First-principles data

Calculations on Mg3Rh3Bi [R-3m] with DFT (r2SCAN) yield a bare intraband plasma frequency ħω_p of 3.54 eV, a lowest of the three principal unscreened plasma energies of 3.46 eV, an energy of the lowest plasmon mode of 12.21 eV, a plasmonic FOM (−Re ε/Im ε) at 633 nm of 0.19, a total solar absorptance of an opaque surface of 42 % and a luminous transmittance T_lum for a 10 nm thin film of 26 %. Calculations on monoclinic La-Ag-Ga compound La2Ag2Ga3 [No. 12] with DFT (r2SCAN) yield a bare intraband plasma frequency ħω_p of 3.42 eV, a lowest of the three principal unscreened plasma energies of 3.04 eV, an energy of the lowest plasmon mode of 12.31 eV, a plasmonic FOM (−Re ε/Im ε) at 633 nm of 0.06, a total solar absorptance of an opaque surface of 40 % and a luminous transmittance T_lum for a 10 nm thin film of 21 %. With DFT (r2SCAN), we obtain for orthorhombic Zr-Ru-Cu compound Zr4RuCu [No. 65] a bare intraband plasma frequency ħω_p of 3.76 eV, a lowest of the three principal unscreened plasma energies of 3.43 eV, an energy of the lowest plasmon mode of 16.82 eV, a plasmonic FOM (−Re ε/Im ε) at 633 nm of 0.06, a total solar absorptance of an opaque surface of 38 % and a luminous transmittance T_lum for a 10 nm thin film of 18 %. Calculations on cubic Co-Pd compound Co2Pd [No. 227] with DFT (r2SCAN) yield a bare intraband plasma frequency ħω_p of 6.44 eV, an energy of the lowest plasmon mode of 8.56 eV, a plasmonic FOM (−Re ε/Im ε) at 633 nm of 0.03, a total solar absorptance of an opaque surface of 34 %, a luminous transmittance T_lum for a 10 nm thin film of 18 % and an average interband ε₂ between 800 and 2500 nm of 26. With DFT (r2SCAN), we obtain for orthorhombic Ir-Au-Zn compound Ir2AuZn4 [No. 65] a bare intraband plasma frequency ħω_p of 5.13 eV, a lowest of the three principal unscreened plasma energies of 3.25 eV, an energy of the lowest plasmon mode of 13.37 eV, a plasmonic FOM (−Re ε/Im ε) at 633 nm of 0.18, a total solar absorptance of an opaque surface of 42 % and a luminous transmittance T_lum for a 10 nm thin film of 39 %. Calculations on tetragonal lanthanum nickel palladium germanide La2NiPd3Ge4 [No. 115] with DFT (r2SCAN) yield a bare intraband plasma frequency ħω_p of 4.53 eV, a lowest of the three principal unscreened plasma energies of 3.13 eV, an energy of the lowest plasmon mode of 13.34 eV, a plasmonic FOM (−Re ε/Im ε) at 633 nm of 0.20, a total solar absorptance of an opaque surface of 41 % and a luminous transmittance T_lum for a 10 nm thin film of 36 %. Calculations on monoclinic La4PtPSe2 [No. 10] with r²SCAN+rVV10 yield a bare intraband plasma frequency ħω_p of 2.35 eV, a lowest of the three principal unscreened plasma energies of 1.81 eV, an energy of the lowest plasmon mode of 11.79 eV, a total solar absorptance of an opaque surface of 64 %, a luminous transmittance T_lum for a 10 nm thin film of 65 % and a hyperbolic bandwidth of 0.00 eV. With DFT (r2SCAN), we obtain for Sc2Au4ZnIn [R-3m] a bare intraband plasma frequency ħω_p of 5.35 eV, an energy of the lowest plasmon mode of 11.47 eV, a plasmonic FOM (−Re ε/Im ε) at 633 nm of 0.77, a total solar absorptance of an opaque surface of 32 %, a luminous transmittance T_lum for a 10 nm thin film of 39 % and a hyperbolic bandwidth of 0.00 eV. Calculations on tetragonal Sr-Ag-Zn-Al compound Sr2Ag3ZnAl4 [No. 115] with DFT (r2SCAN) yield a bare intraband plasma frequency ħω_p of 5.50 eV, a lowest of the three principal unscreened plasma energies of 4.90 eV, an energy of the lowest plasmon mode of 11.73 eV, a plasmonic FOM (−Re ε/Im ε) at 633 nm of 0.65, a total solar absorptance of an opaque surface of 30 % and a luminous transmittance T_lum for a 10 nm thin film of 30 %. With DFT (r2SCAN), we obtain for tetragonal Sc-Ru-Ga compound Sc5Ru4Ga [No. 123] a bare intraband plasma frequency ħω_p of 5.86 eV, a lowest of the three principal unscreened plasma energies of 4.64 eV, an energy of the lowest plasmon mode of 11.88 eV, a total solar absorptance of an opaque surface of 43 %, a luminous transmittance T_lum for a 10 nm thin film of 30 % and a hyperbolic bandwidth of 0.00 eV. Calculations on Cu7Sn [Fm-3m] with DFT (r2SCAN) yield a bare intraband plasma frequency ħω_p of 6.51 eV, an energy of the lowest plasmon mode of 12.26 eV, a plasmonic FOM (−Re ε/Im ε) at 633 nm of 1.4, a total solar absorptance of an opaque surface of 23 %, a luminous transmittance T_lum for a 10 nm thin film of 36 % and an average interband ε₂ between 800 and 2500 nm of 43. With DFT (r2SCAN), we obtain for orthorhombic Sr-Ca-Pd compound SrCaPd10 [No. 47] a bare intraband plasma frequency ħω_p of 4.61 eV, a lowest of the three principal unscreened plasma energies of 4.18 eV, an energy of the lowest plasmon mode of 7.64 eV, a plasmonic FOM (−Re ε/Im ε) at 633 nm of 0.57, a total solar absorptance of an opaque surface of 34 % and a luminous transmittance T_lum for a 10 nm thin film of 27 %.